Calculated properties

cubic Rb₂AuCl in Fm3̄m, no. 225 was studied in PBEsol, where its compression modulus equals 17 GPa.